DFT results

formula  system  method  remark  result
OH-covered amorphous SiO$_2$ (4.1 nm⁻²)  etch step (*O)SiF3 + HF(g) + HF(g) → *OH + HF(g) + SiF4(g) (HF breaking the last Si-O back bond, with a second HF as the proton's relay; once the site has reacted with 2 HF), bonded neighbors of one Si in the initial state: F (1.56 Å), F (1.57 Å), F (1.57 Å), O (1.60 Å), lateral cell area 1.45 nm²  RPBE//r²SCAN+rVV10  r2SCAN+rVV10 missed its lab check on barriers; a higher saddle may lie on the way; one patch of a glass that a learned potential made; one site of one small amorphous model; the surface is metastable, as it has a lower form  ΔE‡ relative to the adsorbed state 1.06 eV; apparent activation barrier relative to the separated reactants 0.72 eV; reverse reaction barrier with the products still adsorbed 1.18 eV
2×1 reconstruction of the Si$_{0.5}$Ge$_{0.5}$ (100) surface terminated with one chlorine per dimerized atom  reaction Cl* + Ge2H6 → H* + GeH2(GeH3)Cl, cell footprint 1.22 nm²  r²SCAN+rVV10  this method missed its lab check on barriers; a lower path may exist; a lower, reacted state exists; one random arrangement of the alloy  ΔE‡ (from the adsorbed state) 1.41 eV
H-terminated Ge(110)  reaction H* + H* → H2(g) (recombinative desorption) at two top atoms that surface each other across a trough (Ge-H and Ge-H), cell cross-section 1.36 nm² parallel to the surface  rev-vdW-DF2//r²SCAN+rVV10  r2SCAN+rVV10 missed its lab check on barriers  activation energy 1.47 eV; reverse activation barrier measured from the adsorbed final state 0.11 eV
otherwise Cl-passivated Si(001)-2×1 surface  reaction GeH3C4H9(g) → GeH2C4H9* + H* (dissociative adsorption) at the two atoms of one dimer (bare Si and bare Si), cell cross-section 2.36 nm² parallel to the surface  RPBE//r²SCAN+rVV10  r2SCAN+rVV10 missed its lab check on barriers  transition-state energy relative to the adsorbed state 0.08 eV; relative energy of the transition state (zero = separated reactants) 0.23 eV; energy barrier of the reverse step 1.51 eV; overall energy barrier (largest rise from any state to a later one) 0.23 eV